Calculated properties

* BaPtZn [P63/mmc]: DFT (r2SCAN) bulk modulus B0 58 GPa
* SnPaLiS4 [Imma]: hybrid DFT (HSE06) calculated smallest direct gap 1.46 eV, calculated energy gap including spin-orbit interaction 1.28 eV, calculated minimum direct band gap with spin-orbit coupling 1.30 eV
* C20H14N2O2 [P21/c]: r2SCAN+rVV10 average Bader charge of C 0.15 e, average Bader charge of H 0.14 e, average Bader charge of O -1.20 e, average Bader charge of N -1.30 e
* Ca2SnSe4 [Pnma]: r2SCAN+rVV10 bulk modulus B0 37 GPa
* InAgPtPd [Pmmm]: DFT (r2SCAN) calculated energy gap including spin-orbit interaction 0.00 eV
* Fe2HCl6 [P-1]: r2SCAN+U+rVV10 average Bader charge of Fe 1.44 e, average Bader charge of H 0.40 e, average Bader charge of Cl -0.55 e
* La3MgCo [Pm-3m]: DFT (r2SCAN) enthalpy of formation -0.03 eV/atom
* C13H14ClNO2S2 [P21]: r2SCAN+rVV10 conduction-band density-of-states effective mass 7.6 m0, conduction-band effective DOS at 300 K 5.3e+20 cm^-3, energy separation between the two lowest conduction bands 0.00 eV, effective hole mass 12 m0, mdh* 7.5 m0, effective density of states in the valence band at 300 K 5.2e+20 cm^-3
* HgMgTe2 [P-4m2]: GW (G0W0 from r2SCAN) calculated smallest direct gap 1.69 eV, VBM quasiparticle weight Z 0.76, Z(CBM) 0.78, calculated energy gap including spin-orbit interaction 1.46 eV, calculated minimum direct band gap with spin-orbit coupling 1.46 eV
* Ba2Sr2Bi2S [I4/mmm]: r2SCAN+rVV10 K/G 1.60, longitudinal speed of sound 3.39 km/s, transverse elastic wave velocity vt 1.98 km/s, average sound velocity 2.19 km/s, Debye temperature θD 191 K, minimum lattice thermal conductivity 0.35 W/m·K
* Y4Ta2In3C3 [C2/c]: DFT (r2SCAN) plasma energy ħω_p 2.47 eV, rms electron group velocity at EF 3.60 ×10⁵ m/s, product of resistivity and mean free path 30.4 ×10⁻¹⁶ Ω m², lowest free-carrier plasma energy 1.28 eV, maximum plasma frequency 2.90 eV, resistivity × MFP along the best axis 22.3 ×10⁻¹⁶ Ω m²
* C12H10CdCl2N2O6 [P21/c]: r2SCAN+rVV10 nearest-neighbour H–O distance 0.98 Å, nearest-neighbour H–C distance 1.08 Å, nearest-neighbour C–O distance 1.24 Å, nearest-neighbour N–C distance 1.33 Å, smallest carbon–carbon separation d_min 1.39 Å, nearest-neighbour C–Cl distance 1.73 Å